{"formula": "VInO₂", "sg": "R-3m", "xc": "PBEsol", "volume [Å³ per atom]": 12.9}
{"formula": "Sr3Y4O9", "sg": "R3", "xc": "SevenNet-0 (machine-learned potential)", "volume [Å³ per atom]": 16.6}
{"formula": "RhCuAg4", "sg": "Pmmm", "xc": "HSE06", "polycrystalline longitudinal elastic wave velocity vl [km/s]": 3.825, "S-wave velocity of the polycrystalline material [km/s]": 1.774, "ΘD (elastic) [K]": 235.2}
{"formula": "Pb₃ZnSnTe₅", "sg": "R3m", "case": "lattice parameters set to Pb₃CdSnTe₅ values", "xc": "PET-OMAD-S (machine-learned potential)", "remark": "without LO-TO splitting", "highest phonon wavenumber at q = 0 (without LO–TO splitting) [1/cm]": 128}
{"formula": "BaRhNiGa₂", "sg": "I-4m2", "xc": "rSCAN", "calculated energy gap [eV]": 0.00}
{"formula": "Cs₂HfCl₄Br₂", "sg": "C2/m", "case": "+3% (100) biaxial strain", "xc": "HSE06", "calculated lowest direct band-gap energy E_dir [eV]": 5.009}
{"formula": "MnVCo₆Al₄", "sg": "I4/mmm", "xc": "PET-OMat-S (machine-learned potential)", "volume [Å³ per atom]": 11.7}
{"formula": "Ca2AlO4", "sg": "I4/mmm", "xc": "SevenNet-0 (machine-learned potential)", "remark": "without LO-TO splitting", "highest phonon wavenumber at q = 0 (without LO–TO splitting) [1/cm]": 682}
{"formula": "TiWCoPt", "sg": "Pmmm", "xc": "PBEsol", "electronic DOS in a window of about ±0.4 eV centered on the Fermi energy [states/eV per atom]": 0.867}
{"formula": "WMo2S5Te", "sg": "Cm", "xc": "SCAN+rVV10", "volume [Å³ per atom]": 19.5}
{"formula": "Cd₃Be₂SeTe₄", "sg": "I-4m2", "xc": "PBEsol", "elastic stiffness coefficient c13 [GPa]": 41.45, "elastic stiffness coefficient c33 [GPa]": 72.96, "elastic stiffness coefficient c44 [GPa]": 23.13, "polycrystalline Poisson's ratio ν (Hill average)": 0.327, "polycrystalline longitudinal elastic wave velocity vl [km/s]": 3.663, "S-wave velocity of the polycrystalline material [km/s]": 1.858}
{"formula": "Ca₆CuAu₂Bi₃", "sg": "Immm", "xc": "r2SCAN", "E_f [eV per atom]": -0.79}
{"formula": "Zn₂Al₂Se₃Te₂", "sg": "P-3m1", "xc": "vdW-DF3-opt2", "electron effective mass m* [m0]": 0.28}
{"formula": "CdAlSbSe", "sg": "R3m", "xc": "PBEsol0", "calculated lowest direct band-gap energy E_dir [eV]": 1.728}
{"formula": "Heusler ZrCu₂In", "xc": "TPSS", "electronic DOS in a window of about ±0.2 eV centered on the Fermi energy [states/eV per atom]": 0.332, "mean carrier speed at the Fermi energy [10⁵ m/s]": 6.877}
{"formula": "CaAgAs", "sg": "I4/mmm", "case": "lattice parameters set to CaLiAs values", "xc": "PBEsol", "electronic DOS in a window of about ±0.2 eV centered on the Fermi energy [states/eV per atom]": 0.462}